Simulation summary

* Ag2BiNi2(AsO4)3 (I41/acd), temperature: 300, mass of: As, mass: 50.9: Boltzmann equation in r2SCAN+U, with As's mass set to 50.9 mean width of the phonons, as a share of their frequency, at 300 K by the Boltzmann equation in r2SCAN+U, with one element's mass changed 3.27 %, share of the lattice thermal conductivity that is tunnelling between modes at 300 K by the Boltzmann equation in r2SCAN+U, with one element's mass changed 37.36 %, share of the heat-carrying phonons' scattering that is by four-phonon collisions at 300 K by the Boltzmann equation in r2SCAN+U, with one element's mass changed 10.6 %, free path beyond which half of the heat is carried at 300 K by the Boltzmann equation in r2SCAN+U, with one element's mass changed 22.3 nm
* MgNiO2 (P4/mmm), temperature: 300, mass of: Mg, mass: 58.7: Boltzmann equation in r2SCAN+U, with Mg's mass set to 58.7 mean width of the phonons, as a share of their frequency, at 300 K by the Boltzmann equation in r2SCAN+U, with one element's mass changed 1.44 %, share of the lattice thermal conductivity that is tunnelling between modes at 300 K by the Boltzmann equation in r2SCAN+U, with one element's mass changed 0.61 %, share of the heat-carrying phonons' scattering that is by four-phonon collisions at 300 K by the Boltzmann equation in r2SCAN+U, with one element's mass changed 6.5 %, free path beyond which half of the heat is carried at 300 K by the Boltzmann equation in r2SCAN+U, with one element's mass changed 257.7 nm
* MnVSiO4 (Imma), temperature: 300, mass of: Mn, mass: 24.3: Boltzmann equation in r2SCAN+U, with Mn's mass set to 24.3 mean width of the phonons, as a share of their frequency, at 300 K by the Boltzmann equation in r2SCAN+U, with one element's mass changed 1.00 %, share of the lattice thermal conductivity that is tunnelling between modes at 300 K by the Boltzmann equation in r2SCAN+U, with one element's mass changed 3.00 %, share of the heat-carrying phonons' scattering that is by four-phonon collisions at 300 K by the Boltzmann equation in r2SCAN+U, with one element's mass changed 5.0 %, free path beyond which half of the heat is carried at 300 K by the Boltzmann equation in r2SCAN+U, with one element's mass changed 42.5 nm
* GeVF8 (Pmna), temperature: 300, mass of: Ge, mass: 195.0: Boltzmann equation in r2SCAN+U+rVV10, with Ge's mass set to 195 mean width of the phonons, as a share of their frequency, at 300 K by the Boltzmann equation in r2SCAN+U, with one element's mass changed 3.28 %, share of the lattice thermal conductivity that is tunnelling between modes at 300 K by the Boltzmann equation in r2SCAN+U, with one element's mass changed 9.29 %, share of the heat-carrying phonons' scattering that is by four-phonon collisions at 300 K by the Boltzmann equation in r2SCAN+U, with one element's mass changed 12.1 %, free path beyond which half of the heat is carried at 300 K by the Boltzmann equation in r2SCAN+U, with one element's mass changed 13.3 nm
* Ag4NiMnAl2O8 (P2/m), temperature: 300, mass of: Al, mass: 58.9: Boltzmann equation in r2SCAN+U, with Al's mass set to 58.9 mean width of the phonons, as a share of their frequency, at 300 K by the Boltzmann equation in r2SCAN+U, with one element's mass changed 1.01 %, share of the lattice thermal conductivity that is tunnelling between modes at 300 K by the Boltzmann equation in r2SCAN+U, with one element's mass changed 1.66 %, share of the heat-carrying phonons' scattering that is by four-phonon collisions at 300 K by the Boltzmann equation in r2SCAN+U, with one element's mass changed 14.2 %, free path beyond which half of the heat is carried at 300 K by the Boltzmann equation in r2SCAN+U, with one element's mass changed 47.2 nm
* cubic hafnium tungstate, temperature: 300, mass of: W, mass: 28.0: Boltzmann equation in r2SCAN+U, with W's mass set to 28 mean width of the phonons, as a share of their frequency, at 300 K by the Boltzmann equation in r2SCAN+U, with one element's mass changed 10.73 %
* TaMoO4 (I41md), temperature: 300, mass of: Ta, mass: 69.7: Boltzmann equation in r2SCAN+U, with Ta's mass set to 69.7 mean width of the phonons, as a share of their frequency, at 300 K by the Boltzmann equation in r2SCAN+U, with one element's mass changed 1.26 %, share of the lattice thermal conductivity that is tunnelling between modes at 300 K by the Boltzmann equation in r2SCAN+U, with one element's mass changed 2.59 %, share of the heat-carrying phonons' scattering that is by four-phonon collisions at 300 K by the Boltzmann equation in r2SCAN+U, with one element's mass changed 3.9 %, free path beyond which half of the heat is carried at 300 K by the Boltzmann equation in r2SCAN+U, with one element's mass changed 68.3 nm
* nickel orthosilicate spinel, temperature: 300, mass of: Ni, mass: 42.8: Boltzmann equation in r2SCAN+U, with Ni's mass set to 42.8 mean width of the phonons, as a share of their frequency, at 300 K by the Boltzmann equation in r2SCAN+U, with one element's mass changed 0.90 %, share of the lattice thermal conductivity that is tunnelling between modes at 300 K by the Boltzmann equation in r2SCAN+U, with one element's mass changed 2.00 %, share of the heat-carrying phonons' scattering that is by four-phonon collisions at 300 K by the Boltzmann equation in r2SCAN+U, with one element's mass changed 3.0 %, free path beyond which half of the heat is carried at 300 K by the Boltzmann equation in r2SCAN+U, with one element's mass changed 72.4 nm